Computed values

- tetragonal Al$_5$Ta$_4$ in I4/mmm, neutral H interstitial, 27-atom supercell, Ta-rich conditions: GGA-PBEsol ΔE$_f$ 0.07 eV
- BaMg2Ge2 in I4/mmm: DFT-LDA DOS within ~0.4 eV of E$_F$ 0.356 states/eV per atom
- rhombohedral NbLiO$_2$ in R3m, (11$\bar{2}$0) slab, film thickness 10.1 Å: GGA-PBEsol computed VBM–CBM gap 0.24 eV
- TaVMo8Si6 in C2, neutral Si vacancy (next to 8 Mo, 1 Ta and 1 V), 32-atom cell: HSE DOS within ~0.4 eV of E$_F$ 0.483 states/eV per atom
- Sc2Zn2O5 in R3m, neutral O vacancy (site 5 of 5), 36-atom cell, from the pure elements: HSE (remark: doubtful: it includes the strain energy of another functional's geometry) ΔE$_f$ 5.35 eV
- tetragonal Pt$_3$Rh in I4/mmm, (100) slab, film thickness 7.8 Å: MACE-MPA-0 (machine-learned potential) surface energy σ 2.01 J/m2
- monoclinic RuTa$_3$Se$_8$ in Cm: rVV10 (remark: doubtful: it relaxed to a cell whose proportions differ from the given one's by over 8%) DOS within ~0.4 eV of E$_F$ 0.476 states/eV per atom
- orthorhombic Nb$_2$ScB$_4$ in Immm, (010) slab, film thickness 6.7 Å: r2SCAN+rVV10 surface energy σ 4.13 J/m2
- monoclinic Ti$_2$HfSiO$_8$ in P2/m: GGA-PBEsol computed largest E$_g$ near the Fermi energy 1.687 eV, computed highest occupied to lowest unoccupied eigenvalue gap 1.687 eV
- rhombohedral Ga$_2$Ir$_2$Ta$_2$Zr in R$\bar{3}$m, (10$\bar{1}$1) slab, film thickness 7.4 Å: r2SCAN+SOC computed VBM–CBM gap 0.00 eV
- ZrTiAs2Te2 in Imm2, (100) surface, 3.6 Å film: HISS computed VBM–CBM gap 0.63 eV
- trigonal AlInB$_4$N$_6$ in P3m1, substitutional Si on the In site, substitution level 1/4: GGA-PBEsol total magnetization of the cell 1 μB, maximum spin magnetic moment on a single atom 0.235 μB
- tetragonal InCo$_2$Ti$_2$ in P4/mbm, (100) slab, film thickness 10.5 Å: r2SCAN+rVV10 DOS within ~0.2 eV of E$_F$ 0.730 states/eV per atom
- hexagonal Hf$_4$GePN$_2$ in P$\bar{6}$m2, neutral He interstitial, 32 atoms/cell: HSE DOS within ~0.4 eV of E$_F$ 0.252 states/eV per atom
- tetragonal BiBa$_4$Se$_2$ in I4$_1$/amd, substitutional S on the Se site, substitution level 1/8: GGA-PBEsol DOS within ~0.4 eV of E$_F$ 0.664 states/eV per atom
- rhombohedral GeHfO$_3$ in R3m, (11$\bar{2}$0) slab, film thickness 8.6 Å: r2SCAN+D3(BJ) surface energy σ 1.07 J/m2
- monoclinic RuAsSe in P2$_1$/c, (110) slab, film thickness 8.2 Å: HSE computed direct band gap 0.851 eV
- monoclinic GaGeSe in C2/m: DFT-LDA volume 23.3 Å3/atom
- rhombohedral Sn$_2$Pd$_4$ScMg in R$\bar{3}$m, (11$\bar{2}$0) slab, film thickness 9.1 Å: PET-OMat-S (machine-learned potential) surface energy σ 0.90 J/m2
- Ba2SrLu4O9 in R3: GGA-PBEsol computed VBM–CBM gap 3.42 eV
- tetragonal In$_3$NSb$_2$ in I$\bar{4}$m2, (100) slab, film thickness 4.2 Å: r2SCAN+D3(BJ)-ATM DOS within ~0.2 eV of E$_F$ 0.186 states/eV per atom
- InAlBP3 in P3m1, (11-20) surface, 7.4 Å film: r²SCAN VBM depth below vacuum 5.43 eV
- tetragonal NiTi$_2$ in I4/mmm, (100) slab, film thickness 13.4 Å: HSE (remark: doubtful: it includes the strain energy of another functional's geometry) surface energy σ 2.32 J/m2
- rhombohedral NiCoRhIr in R3m, (11$\bar{2}$0) slab, film thickness 7.9 Å: HISS (remark: doubtful: it includes the strain energy of another functional's geometry) surface energy σ 1.97 J/m2
- trigonal ZnHg$_2$MgTe$_4$ in P3m1, substitutional Au on the Zn site, substitution level 1/4: GGA-PBEsol energy of substitution 1.06 eV
- Ge2MnSe4 in R-3m, Fe substituting for Mn, 1 in 4: HSE total magnetization of the cell 15.42 μB, maximum spin magnetic moment on a single atom 4.237 μB
- Ti10PdSb5 in C2, neutral Sb vacancy (next to 10 Ti), 32-atom cell, from the pure elements: SevenNet-0 (machine-learned potential) ΔE$_f$ 3.20 eV
- cubic Pd$_3$V in Pm$\bar{3}$m, substitutional Zr on the vanadium site, substitution level 1/8: GGA-PBEsol (remark: not the ground state) DOS within ~0.4 eV of E$_F$ 0.918 states/eV per atom, spin polarization around the Fermi energy 73.43 %, total magnetization of the cell 8.173 μB, maximum spin magnetic moment on a single atom 1.392 μB
- SnGe3O8 in C2, Bi substituting for Ge (site 2 of 2), 1 in 6: HISS (remark: doubtful) computed largest E$_g$ near the Fermi energy 2.282 eV
- Nb6WPd in I4/mmm: r²SCAN volume 17.3 Å3/atom
- triclinic Nb$_3$Ta$_3$AsP$_5$ in P1, neutral Ta vacancy defect (next to 2 As and 4 P), 48 atoms/cell: r²SCAN mean outward displacement of first-shell atoms from the defect site -0.033 Å, greatest distance moved by any host atom 0.108 Å
- cubic GaRh$_2$Mn in Fm$\bar{3}$m, (110) slab, film thickness 6.3 Å: r²SCAN mean nearest-neighbor separation 2.554 Å, z$_{max}$ − z$_{min}$ of the slab's atomic positions 4.401 Å, minimum interatomic distance 2.492 Å